First-principles data

| compound | space group | method | reflectance (450 nm) [%] | reflectance (550 nm) [%] | reflectance (633 nm) [%] | reflectance (650 nm) [%] |
|---|---|---|---|---|---|---|
| Y4Mg5 | I4/mmm | r²SCAN | 58 | 60 | 62 | 63 |